First-principles data

crystal & symmetry & case & functional & remark & result \\
\hline
ZrCuGa & Pnma & Mn substituting for Cu, 1 in 8 & HSE06 & doubtful & net spin magnetization integrated over the cell 4.883 μB \\
VTiMnSe$_4$ & P1 & cadmium dopant on a titanium site ($\mathrm{Cd_{Ti}}$), on 1 of 4 sublattice sites & LDA & - & net spin magnetization integrated over the cell 0.074 μB; largest local spin magnetic moment μ$_{spin}$ 4.282 μB \\
WCoYNaO$_6$ & P2$_1$ & neutral antisite yttrium on the sodium sublattice ($\mathrm{Y_{Na}}$), calculated in a cell of 40 atoms & HSE06 & - & net spin magnetization integrated over the cell 10 μB; largest local spin magnetic moment μ$_{spin}$ 2.652 μB \\
Sr2GdRuO6 & P21/c & neutral Gd-on-Ru antisite, 40-atom cell & SCAN+rVV10 & not the ground state & net spin magnetization integrated over the cell 42 μB; largest local spin magnetic moment μ$_{spin}$ 6.828 μB \\
Ca$_2$Nb$_2$O$_7$ (calcium pyroniobate) & C2/m & bismuth dopant on a calcium site ($\mathrm{Bi_{Ca}}$), on 1 of 6 sublattice sites & r²SCAN+D3(BJ) & - & net spin magnetization integrated over the cell 1 μB \\
Ni$_2$Pt$_3$Ti$_5$Ge$_5$ & C2 & neutral vacancy on the germanium sublattice ($\mathrm{V_{Ge}}$) (site 3 of 3), calculated in a cell of 30 atoms & PBEsol & doubtful: the moment doesn't fit the electron count, so bands are partly filled on this k-mesh & net spin magnetization integrated over the cell 1.9 μB; largest local spin magnetic moment μ$_{spin}$ 0.279 μB \\
MnCa$_2$SbO$_6$ & P2$_1$/m & zinc dopant on a manganese site ($\mathrm{Zn_{Mn}}$), on 1 of 4 sublattice sites & r²SCAN & not the ground state & net spin magnetization integrated over the cell 11 μB; largest local spin magnetic moment μ$_{spin}$ 3.394 μB \\
α-tellurium dioxide & P4$_1$2$_1$2 & tungsten dopant on a tellurium site ($\mathrm{W_{Te}}$), on 1 of 8 sublattice sites & r²SCAN & - & net spin magnetization integrated over the cell 2 μB \\
ordered Ga$_{0.25}$Al$_{0.75}$As & I$\bar{4}$2m & neutral vacancy on the arsenic sublattice ($\mathrm{V_{As}}$), calculated in a cell of 32 atoms & PBEsol & doubtful & net spin magnetization integrated over the cell 0.371 μB; largest local spin magnetic moment μ$_{spin}$ 0.042 μB \\
ZnSr$_2$NSb & P2$_1$/m & neutral vacancy on the antimony sublattice ($\mathrm{V_{Sb}}$), calculated in a cell of 30 atoms & r²SCAN+D3(BJ) & - & net spin magnetization integrated over the cell 1 μB; largest local spin magnetic moment μ$_{spin}$ 0.017 μB \\
InHS & P-1 & Sb substituting for S, 1 in 8 & LDA & - & net spin magnetization integrated over the cell 0.966 μB; largest local spin magnetic moment μ$_{spin}$ 0.300 μB \\
Nb$_2$Ag$_5$ZnS$_8$ & C222 & long dopant–dopant distance & PBEsol & doubtful: the moment doesn't fit the electron count, so bands are partly filled on this k-mesh & net spin magnetization integrated over the cell 1.75 μB; largest local spin magnetic moment μ$_{spin}$ 0.224 μB \\
In$_7$P$_6$Sb & Cm & lead dopant on an indium site ($\mathrm{Pb_{In}}$) (site 5 of 7), on 1 of 21 sublattice sites & AM05 & doubtful & net spin magnetization integrated over the cell 0.215 μB; largest local spin magnetic moment μ$_{spin}$ 0.042 μB \\
BiMgRbCl$_6$ & P312 & neutral native chlorine interstitial ($\mathrm{Cl_{i}}$), calculated in a cell of 27 atoms & LDA & - & net spin magnetization integrated over the cell 1 μB; largest local spin magnetic moment μ$_{spin}$ 0.204 μB \\
beta-lead dioxide & - & lutetium dopant on a lead site ($\mathrm{Lu_{Pb}}$), Lu doping level: 25% & LDA & doubtful: the moment doesn't fit the electron count, so bands are partly filled on this k-mesh & net spin magnetization integrated over the cell 0.718 μB; largest local spin magnetic moment μ$_{spin}$ 0.127 μB \\
thortveitite (scandium disilicate) & C2/m & indium dopant on a silicon site ($\mathrm{In_{Si}}$), on 1 of 8 sublattice sites & r²SCAN+D3(BJ) & - & net spin magnetization integrated over the cell 1 μB; largest local spin magnetic moment μ$_{spin}$ 0.181 μB \\
Mn$_3$ZnO$_7$ & R$\bar{3}$ & neutral antisite manganese on the zinc sublattice ($\mathrm{Mn_{Zn}}$), calculated in a cell of 44 atoms & r²SCAN & not the ground state & net spin magnetization integrated over the cell 41 μB; largest local spin magnetic moment μ$_{spin}$ 4.033 μB \\
4H-tin disulfide & - & silver dopant on a tin site ($\mathrm{Ag_{Sn}}$), on 1 of 8 sublattice sites & PBEsol+D3 & doubtful: the moment doesn't fit the electron count, so bands are partly filled on this k-mesh & net spin magnetization integrated over the cell 0.600 μB; largest local spin magnetic moment μ$_{spin}$ 0.102 μB \\
CuRbC$_2$ & P4$_2$/mmc & boron dopant on a carbon site ($\mathrm{B_{C}}$), on 1 of 16 sublattice sites & PBEsol & doubtful & net spin magnetization integrated over the cell 0.333 μB; largest local spin magnetic moment μ$_{spin}$ 0.063 μB \\
ilmenite cadmium metastannate & R$\bar{3}$ & manganese dopant on a tin site ($\mathrm{Mn_{Sn}}$), on 1 of 8 sublattice sites & PBEsol & - & net spin magnetization integrated over the cell 3 μB; largest local spin magnetic moment μ$_{spin}$ 2.523 μB \\
barium nickel trioxide (BaNiO₃) & P6₃mc, no. 186 & Co(Ni), substitution level 1/6 & PBEsol & - & net spin magnetization integrated over the cell 1 μB; largest local spin magnetic moment μ$_{spin}$ 0.604 μB \\
ordered Cd$_{0.5}$Hg$_{0.5}$Te & I$\bar{4}$2d & lead dopant on a cadmium site ($\mathrm{Pb_{Cd}}$), on 1 of 8 sublattice sites & HSE06 & - & net spin magnetization integrated over the cell 0.000 μB; largest local spin magnetic moment μ$_{spin}$ 0.000 μB \\
MoVTi$_2$C$_4$ & R3m & manganese dopant on a vanadium site ($\mathrm{Mn_{V}}$), on 1 of 4 sublattice sites & PBEsol & doubtful & net spin magnetization integrated over the cell 2.121 μB \\
RbGeSbBr$_6$ & P312 & neutral lithium in an interstitial position ($\mathrm{Li_{i}}$), calculated in a cell of 27 atoms & r²SCAN & - & net spin magnetization integrated over the cell 1 μB \\